DFT results

We ran DFT (r2SCAN) on orthorhombic PtAl3 (Pmmn) and found that its density of states within about 0.2 eV of the Fermi energy is 0.387 states/eV per atom.